First-principles data

bilayer of α-In2Se3 (fourfold side down) in AbBcA CbBaC stacking, stacking sequence read from the bottom up, capital letters denote anions by rev-vdW-DF2 (remark: not checked against measurements; rough, as the gap is nearly or fully closed; a layer's own planes slip at some shifts, so it may keep its form only by symmetry; sensitive to the choice of valence shells) -> energy relative to AbBcA BaAcB stacking -1.46 meV per unit cell, interlayer spacing between the facing atomic planes 2.967 Å
bilayer of α-In2Se3-type In2S3 (fourfold side down) in AbBcA AcCbA stacking, stacking sequence read from the bottom up, capital letters denote anions by optB86b-vdW (remark: not checked against measurements; rough, as the gap is nearly or fully closed; a layer's own planes slip at some shifts, so it may keep its form only by symmetry; sensitive to the choice of valence shells) -> energy relative to AbBcA BaAcB stacking 96.41 meV per unit cell, interlayer spacing between the facing atomic planes 3.682 Å
bilayer of α-In2Se3-type Ga2S3 (fourfold side down) midway between AbBcA BaAcB and AbBcA CbBaC stacking, stacking sequence read from the bottom up, capital letters denote anions by DFT-LDA (remark: not checked against measurements) -> energy relative to AbBcA BaAcB stacking 15.97 meV per unit cell, interlayer spacing between the facing atomic planes 3.131 Å, electrostatic potential step (vacuum above minus below) -2950.2 mV